Simulation summary

compound, symmetry, case, theory, wavenumber of the lowest-lying optical phonon at the Brillouin zone centre (negative if imaginary) [1/cm]
CuBaPF, "P4/nmm, No. 129", at the lattice parameters of BaMnPF, HISS, 42.81